Calculations on aqueous [Cr(NH3)4(OH)(H2O)]²⁺ (octahedral, quartet) with B3LYP-D4/C-PCM with no outer waters yield a shortest bond length from Cr to ammonia of 2.071 Å, a longest bond length from Cr to ammonia of 2.124 Å, a Cr–O(hydroxo) bond length of 1.897 angstrom and a length of the Cr–O(aqua) bond of 2.080 angstrom.